First-principles data

Compound & Symmetry & System & Method & Result \\
\hline
Sc2NH2 & P-3m1 & - & DFT-r2SCAN & theoretical density 3.58 g/cm3; cohesive energy 4.82 eV atom⁻¹; N(E$_F$) 0.30 per eV per atom \\
Zn$_5$Au$_4$K$_3$ & #164 & - & r2SCAN+rVV10 & theoretical density 6.77 g/cm3; cohesive energy 2.41 eV atom⁻¹; N(E$_F$) 0.29 per eV per atom \\
AuICl4 & C2/m & - & rev-vdW-DF2 & theoretical density 4.24 g/cm3; energy above the lowest-energy combination of other phases 44 meV per atom \\
Th$_2$C$_7$ & #164 & - & DFT-r2SCAN & theoretical density 7.77 g/cm3; energy above the lowest-energy combination of other phases 213 meV per atom; cohesive energy 7.29 eV atom⁻¹; N(E$_F$) 0.43 per eV per atom \\
CrAgLiO$_4$ & #82 & non-spin-polarized & DFT-r2SCAN & theoretical density 3.94 g/cm3; cohesive energy 4.38 eV atom⁻¹ \\
PrCdCo2O6 & R32 & - & DFT-r2SCAN & theoretical density 7.28 g/cm3; energy above the lowest-energy combination of other phases 79 meV per atom; N(E$_F$) 0.50 per eV per atom \\
NaLiAgSn & F-43m & - & DFT-r2SCAN & theoretical density 5.33 g/cm3; cohesive energy 2.41 eV atom⁻¹; N(E$_F$) 0.322 per eV per atom \\
NbTi$_6$Zr & #160 & - & DFT-r2SCAN & theoretical density 5.30 g/cm3; energy above the lowest-energy combination of other phases 99 meV per atom; cohesive energy 4.93 eV atom⁻¹; N(E$_F$) 1.16 per eV per atom \\
La3O3(BO3) & Pmn21 & - & DFT-r2SCAN & theoretical density 4.78 g/cm3; cohesive energy 6.88 eV atom⁻¹ \\
LaNi5Sb3 & P4/mmm & - & DFT-r2SCAN & theoretical density 8.48 g/cm3; energy above the lowest-energy combination of other phases 75 meV per atom; cohesive energy 4.26 eV atom⁻¹; N(E$_F$) 0.69 per eV per atom \\
RbKTe2 & P-62m & - & r2SCAN+rVV10 & theoretical density 3.55 g/cm3; energy above the lowest-energy combination of other phases 28 meV per atom; cohesive energy 2.69 eV atom⁻¹ \\
K$_2$SrC$_2$O$_6$ & #166 & - & DFT-r2SCAN & theoretical density 2.90 g/cm3; energy above the lowest-energy combination of other phases 11 meV per atom; cohesive energy 5.40 eV atom⁻¹ \\